DFT results

Within r2SCAN, a Zn atom (with a share of the trapped electrons; neighbours O at 1.97, 2.04 and 2.07 Å; nearest metal Zn at 2.50 Å; 3.55 Å from the defect) at interstitial H (charge -1; as a hydroxyl; nearest metals Ga at 2.3 Å, Zn at 2.4 Å, Zn at 2.5 Å, Zn at 2.6 Å and Zn at 2.6 Å) in amorphous In-Ga-Zn-O (In:Ga:Zn = 1:3:6) (remark: not checked against measurements; a learned potential made the glass; metals trap two of the electrons, and in HSE06 such forms are almost never as stable as charge +1; includes a lasting rearrangement of the glass; without the cell's charged background, about 0.2 eV higher per unit of positive charge; with the core hole its sign may differ) is found to have an initial-state chemical shift of the Zn 1s binding energy from its mean in the defect-free film of 0.70 eV and a defect-induced initial-state shift in the Zn 1s binding energy of the same atom of 0.57 eV.
A Zn atom (bonded to 4 O; 2.48 Å from the defect) at interstitial H (charge +1; as a hydroxyl; nearest metals Zn at 2.4 Å, Zn at 2.5 Å, Zn at 2.7 Å, In at 3.1 Å and Ga at 3.4 Å) in amorphous InGaZnO4 of low density (5.53 g/cm³) was studied in r2SCAN (remark: not checked against measurements; a learned potential made the glass; includes a lasting rearrangement of the glass; without the cell's charged background, about 0.2 eV higher per unit of positive charge; with the core hole its sign may differ), where its initial-state chemical shift of the Zn 1s binding energy from its mean in the defect-free film equals 0.19 eV and its defect-induced initial-state shift in the Zn 1s binding energy of the same atom equals -0.04 eV.
Within r2SCAN, a Zn atom (bonded to 4 O; 3.74 Å from the defect) at interstitial H (charge -1; as a hydroxyl; nearest metals In at 2.6 Å, In at 2.6 Å, In at 3.2 Å, Ga at 3.3 Å and Zn at 3.7 Å) in amorphous In-Ga-Zn oxide (In:Ga:Zn = 3:1:1) (remark: not checked against measurements; a learned potential made the glass; metals trap two of the electrons, and in HSE06 such forms are almost never as stable as charge +1; without the cell's charged background, about 0.2 eV higher per unit of positive charge; with the core hole its sign may differ) is found to have an initial-state chemical shift of the Zn 1s binding energy from its mean in the defect-free film of -0.37 eV and a defect-induced initial-state shift in the Zn 1s binding energy of the same atom of 0.07 eV.
Within r2SCAN, a Zn atom (bonded to 4 O; 3.53 Å from the defect) at interstitial H (charge -1; as a hydroxyl; nearest metals Zn at 2.3 Å, Zn at 2.4 Å, Ga at 2.5 Å, Zn at 2.5 Å and Zn at 2.6 Å) in amorphous Ga-Zn oxide (Ga:Zn = 1:5) (remark: not checked against measurements; a learned potential made the glass; it may ionize in a larger cell; metals trap two of the electrons, and in HSE06 such forms are almost never as stable as charge +1; includes a lasting rearrangement of the glass; without the cell's charged background, about 0.2 eV higher per unit of positive charge; with the core hole its sign may differ) is found to have an initial-state chemical shift of the Zn 1s binding energy from its mean in the defect-free film of 0.01 eV and a defect-induced initial-state shift in the Zn 1s binding energy of the same atom of 0.02 eV.
A Zn atom (bonded to 4 O; 3.97 Å from the defect) at an O vacancy holding one H (charge -1; as H on metal; the missing O was bonded to 1 In, 1 Ga and 2 Zn; nearest metals Zn at 1.6 Å, In at 1.6 Å, Zn at 2.1 Å, Zn at 2.4 Å and Ga at 2.9 Å) in amorphous In-Ga-Zn oxide (In:Ga:Zn = 1:1:4) was studied in r2SCAN (remark: not checked against measurements; a learned potential made the glass; it may ionize in a larger cell; metals trap two of the electrons, and in HSE06 such forms are almost never as stable as charge +1; without the cell's charged background, about 0.2 eV higher per unit of positive charge; with the core hole its sign may differ), where its initial-state chemical shift of the Zn 1s binding energy from its mean in the defect-free film equals 0.16 eV and its defect-induced initial-state shift in the Zn 1s binding energy of the same atom equals 0.01 eV.
A Zn atom (bonded to 4 O; 3.49 Å from the defect) at an O vacancy holding one H (charge -1; as H on metal; the missing O was bonded to 1 In and 3 Zn; nearest metals Zn at 1.5 Å, Zn at 2.0 Å, Zn at 2.1 Å, In at 2.1 Å and In at 3.5 Å) in amorphous In-Zn oxide (In:Zn = 1:3) was studied in r2SCAN (remark: not checked against measurements; a learned potential made the glass; it may ionize in a larger cell; metals trap two of the electrons, and in HSE06 such forms are almost never as stable as charge +1; without the cell's charged background, about 0.2 eV higher per unit of positive charge; with the core hole its sign may differ), where its initial-state chemical shift of the Zn 1s binding energy from its mean in the defect-free film equals -0.23 eV and its defect-induced initial-state shift in the Zn 1s binding energy of the same atom equals -0.02 eV.
A Zn atom (bonded to 4 O; 2.14 Å from the defect) at an O vacancy (charge 0; the missing O was bonded to 1 In, 1 Ga and 2 Zn; nearest metals Ga at 1.5 Å, In at 2.0 Å, Zn at 2.1 Å, Zn at 2.8 Å and Zn at 2.9 Å) in amorphous In-Ga-Zn oxide (In:Ga:Zn = 5:1:6) was studied in r2SCAN (remark: not checked against measurements; a learned potential made the glass; with the core hole its sign may differ), where its initial-state chemical shift of the Zn 1s binding energy from its mean in the defect-free film equals 0.61 eV and its defect-induced initial-state shift in the Zn 1s binding energy of the same atom equals 0.28 eV.
A Zn atom (bonded to 4 O; 3.53 Å from the defect) at an O vacancy (charge 0; the missing O was bonded to 1 Ga and 2 Zn; nearest metals Ga at 1.6 Å, Zn at 1.7 Å, Zn at 1.8 Å, In at 3.0 Å and Ga at 3.4 Å) in amorphous In-Ga-Zn oxide (In:Ga:Zn = 5:1:3) was studied in r2SCAN (remark: not checked against measurements; a learned potential made the glass; with the core hole its sign may differ), where its initial-state chemical shift of the Zn 1s binding energy from its mean in the defect-free film equals 0.55 eV and its defect-induced initial-state shift in the Zn 1s binding energy of the same atom equals -0.01 eV.
A Zn atom (neighbours O at 1.91, 1.92, 2.01 and 2.04 Å; nearest metal Zn at 2.73 Å; 3.79 Å from the defect) at interstitial H (charge +1; as a hydroxyl; nearest metals Ga at 2.4 Å, Ga at 2.5 Å, Zn at 2.8 Å, Zn at 2.9 Å and Zn at 3.3 Å) in amorphous Ga-Zn oxide (Ga:Zn = 2:1) was studied in r2SCAN (remark: not checked against measurements; a learned potential made the glass; includes a lasting rearrangement of the glass; without the cell's charged background, about 0.2 eV higher per unit of positive charge; with the core hole its sign may differ), where its initial-state chemical shift of the Zn 1s binding energy from its mean in the defect-free film equals -0.03 eV and its defect-induced initial-state shift in the Zn 1s binding energy of the same atom equals 0.40 eV.
A Zn atom (bonded to 4 O; 3.47 Å from the defect) at an O vacancy holding one H (charge +1; as H on metal; the missing O was bonded to 2 In and 2 Zn; nearest metals In at 1.9 Å, Zn at 2.5 Å, In at 2.6 Å, Zn at 3.0 Å and Zn at 3.4 Å) in amorphous In-Ga-Zn-O (In:Ga:Zn = 1:1:2) was studied in r2SCAN (remark: not checked against measurements; a learned potential made the glass; without the cell's charged background, about 0.2 eV higher per unit of positive charge; with the core hole its sign may differ), where its initial-state chemical shift of the Zn 1s binding energy from its mean in the defect-free film equals 0.47 eV and its defect-induced initial-state shift in the Zn 1s binding energy of the same atom equals 0.19 eV.
Within r2SCAN, a Zn atom (bonded to 5 O; 3.87 Å from the defect) at an O vacancy (charge 0; the missing O was bonded to 2 In and 2 Zn; nearest metals In at 2.0 Å, In at 2.2 Å, Zn at 2.6 Å, Zn at 3.1 Å and In at 3.7 Å) in amorphous In-Ga-Zn-O (In:Ga:Zn = 2:1:2) (remark: not checked against measurements; a learned potential made the glass; it may ionize in a larger cell; with the core hole its sign may differ) is found to have an initial-state chemical shift of the Zn 1s binding energy from its mean in the defect-free film of 0.16 eV and a defect-induced initial-state shift in the Zn 1s binding energy of the same atom of -0.09 eV.
Within r2SCAN, a Zn atom (bonded to 4 O; 2.01 Å from the defect) at an O vacancy (charge +2; the missing O was bonded to 2 Ga and 1 Zn; nearest metals Zn at 2.0 Å, Ga at 2.2 Å, Ga at 2.3 Å, Ga at 2.5 Å and Ga at 3.3 Å) in amorphous In-Ga-Zn oxide (In:Ga:Zn = 2:1:1) (remark: not checked against measurements; a learned potential made the glass; without the cell's charged background, about 0.2 eV higher per unit of positive charge; with the core hole its sign may differ) is found to have an initial-state chemical shift of the Zn 1s binding energy from its mean in the defect-free film of 0.63 eV and a defect-induced initial-state shift in the Zn 1s binding energy of the same atom of 0.48 eV.